First-principles data

Ga3 In3 S1 Se5 (Cm, No. 8), 2D sheet, layer number N = 1; HSE06+D3; calculated min. direct gap 2.563 eV